DFT results

* amorphous Ga-Zn mixed oxide with a molar Ga-to-Zn ratio of 5:1, O atom (bonded to 3 Ga; 3.15 Å from the defect) at interstitial H (charge +1; as a hydroxyl; nearest metals Ga at 2.4 Å, Ga at 2.4 Å, Ga at 2.8 Å, Ga at 3.0 Å and Ga at 3.1 Å): r2SCAN meta-GGA (remark: such values missed their lab check; a learned potential made the glass) quadrupole coupling C_Q of ¹⁷O 4.76 MHz, field-gradient asymmetry η 0.52
* amorphous indium gallium zinc oxide with an atomic ratio of In:Ga:Zn = 3:1:1, O atom (bonded to 2 In and 2 Zn; 2.81 Å from the defect) at interstitial H (charge +1; as a hydroxyl; nearest metals Ga at 2.4 Å, Zn at 2.4 Å, Zn at 2.7 Å, In at 3.0 Å and In at 3.2 Å): HSE06 on r2SCAN geometries (remark: such values missed their lab check; a learned potential made the glass) quadrupole coupling C_Q of ¹⁷O 2.13 MHz
* amorphous In-Ga-Zn oxide (In:Ga:Zn = 2:1:3), O atom (bonded to 1 In, 1 Ga and 2 Zn at 1.89 to 2.17 Å), defect-free, quenched sample 6: HSE06 on r2SCAN geometries (remark: such values missed their lab check; a learned potential made the glass) quadrupole coupling C_Q of ¹⁷O 1.75 MHz
* amorphous In-Ga-Zn oxide (In:Ga:Zn = 4:1:1), O atom (bonded to 2 In and 1 Zn; 3.73 Å from the defect) at an O vacancy holding two H (charge +2; as one H on metal and a hydroxyl; the missing O was bonded to 4 In; nearest metals In at 2.1 Å, In at 2.3 Å, In at 2.5 Å, In at 2.6 Å and Ga at 3.3 Å): HSE06 on r2SCAN geometries (remark: such values missed their lab check; a learned potential made the glass) quadrupole coupling C_Q of ¹⁷O 5.19 MHz
* amorphous In-Ga-Zn oxide (In:Ga:Zn = 1:2:1), O atom (bonded to 2 Ga and 2 Zn; 3.58 Å from the defect) at an O vacancy holding one H (charge -1; as H on metal; the missing O was bonded to 2 Ga and 1 Zn; nearest metals Ga at 1.4 Å, Ga at 2.1 Å, Zn at 2.6 Å, Ga at 2.9 Å and Ga at 3.1 Å): LAK on r2SCAN geometries (remark: such values missed their lab check; a learned potential made the glass; it may ionize in a larger cell; metals trap two of the electrons, and in HSE06 such forms are almost never as stable as charge +1) quadrupole coupling C_Q of ¹⁷O -3.09 MHz
* amorphous In-Ga mixed oxide with a molar In-to-Ga ratio of 1:5, O atom (bonded to 1 In and 2 Ga; 3.92 Å from the defect) at an O vacancy (charge 0; the missing O was bonded to 3 Ga; nearest metals Ga at 1.5 Å, Ga at 1.5 Å, Ga at 3.4 Å, Ga at 3.7 Å and Ga at 3.7 Å): HSE06 on r2SCAN geometries (remark: such values missed their lab check; a learned potential made the glass; includes a lasting rearrangement of the glass) quadrupole coupling C_Q of ¹⁷O 5.59 MHz
* amorphous In-Ga-Zn oxide (In:Ga:Zn = 3:2:1), O atom (bonded to 3 In and 1 Zn at 2.03 to 2.21 Å), defect-free, quenched sample 3: r2SCAN meta-GGA (remark: such values missed their lab check; a learned potential made the glass) quadrupole coupling C_Q of ¹⁷O -2.91 MHz, field-gradient asymmetry η 0.58
* amorphous In-Ga mixed oxide with a molar In-to-Ga ratio of 1:2, O atom (bonded to 3 Ga at 1.88 to 1.99 Å), quenched, defect-free, sample ID 3: r2SCAN meta-GGA (remark: such values missed their lab check; a learned potential made the glass) quadrupole coupling C_Q of ¹⁷O 5.46 MHz, field-gradient asymmetry η 0.58